DFT results

| Compound | Space group | System | observed | Functional | Calculated VBM–CBM gap [eV] |
|---|---|---|---|---|---|
| YInGa$_2$O$_6$ | No. 146 | +2% biaxial strain in the (10-10) plane | - | HSE06@PBE | 3.46 |
| hafnium trisulfide (HfS$_3$) | No. 11 | +4.5% biaxial strain in the (001) plane | unstrained HfS3 (ZrSe3 type, P21/m): optical gap 2.8 eV (optical absorption) | PBE0 | 2.90 |
| HfTi$_3$O$_8$ | No. 47 | +1.6% uniaxial strain along [010], other dimensions held | - | optB86b-vdW | 1.74 |
| ZrCoSi$_4$ | No. 38 | on the lattice of ZrPtSi4 | - | PBEsol | 0.00 |
| Hg$_6$Se$_5$Te | No. 146 | on the lattice of Cd6Se5Te | - | HSEsol | 0.00 |
| Li3Al2 | R-3m | +3% biaxial strain in the (0001) plane | - | PBEsol | 0.00 |
| CdZnSn$_2$O$_6$ | No. 146 | R3 order with 100% unlike pairs | - | HSE06@PBE | 2.67 |
| BaSrPdO$_3$ | No. 44 | at 6 GPa | - | HSE06@PBE | 2.15 |
| MgGa2SiO6 | P-6m2 | - | - | GW (G₀W₀@PBE) | 1.86 |
| TaCrN2 | P4/mmm | +1.5% biaxial strain in the (001) plane | - | LDA | 0.00 |
| In$_3$GaSe$_4$ | No. 6 | - | - | HSE06@PBE | 1.06 |
| SnMoS4 | P21/m | -1.5% biaxial strain in the (001) plane | - | RPBE | 0.00 |